According to GGA-PBEsol, TaTiCN [P4/mmm, no. 123] has an average DOS within approximately ±0.2 eV of the Fermi level of 0.340 states/eV per atom and an average electron speed at the Fermi level of 7.990 10⁵ m/s.